{"compound": "La2ScAlO6", "space_group": "R-3", "method": "DFT (r2SCAN)", "remark": "doubtful: the cell and its end members may not have kept one structure", "energy of mixing from LaAlO3 and LaScO3 in the R-3c structure [meV/atom]": 8.333}